Simulation summary

1. Li2EuSiSe4 (space group I-42m, tetragonal): DFT-r2SCAN magnetic moment 0.00 μB per atom
2. ordered K1.5Na0.5P3 (space group F222, orthorhombic): r2SCAN+rVV10 magnetic moment 0.00 μB per atom
3. ScNiIr (space group Imma): DFT-r2SCAN magnetic moment 0.00 μB per atom
4. LiGaSn (space group P63mc, hexagonal): DFT-PBE magnetic moment 0.00 μB per atom